Simulation summary

r²SCAN run on monoclinic CuSnW2 (P21/m) finished: density = 12.92 g/cm³, signed distance to the hull of all other phases (positive above) = 89 meV atom⁻¹, E_coh = 5.68 eV atom⁻¹, density of states at the Fermi level = 0.36 per eV per atom
r²SCAN run on orthorhombic Mn5NiSi2Ti4 (Amm2) finished: density = 5.94 g/cm³, signed distance to the hull of all other phases (positive above) = 5 meV atom⁻¹, E_coh = 4.51 eV atom⁻¹, density of states at the Fermi level = 0.38 per eV per atom
r²SCAN+rVV10 run on Al2WTe4 (P21/m), no spin finished: density = 5.39 g/cm³, E_coh = 4.04 eV atom⁻¹, density of states at the Fermi level = 0.223 per eV per atom
r²SCAN run on triclinic AlCrN4Zn3 (P1) finished: density = 5.24 g/cm³, signed distance to the hull of all other phases (positive above) = 75 meV atom⁻¹, E_coh = 3.92 eV atom⁻¹, density of states at the Fermi level = 0.06 per eV per atom